DFT results

| compound | system | method | remark | lattice constant set equal to that of the freestanding monolayer [Å] | electrostatic potential step Δφ across the slab (vacuum above minus below) [mV] | out-of-plane dipole moment per unit area P_2D (positive upward) [pC/m] |
|---|---|---|---|---|---|---|
| a 5-layer stack of WS2 in AbA CaC AcA CaC AcA stacking | sites lettered from the bottom, anions in capitals | LDA | not checked against measurements | 3.131 | 79.1 | 0.700 |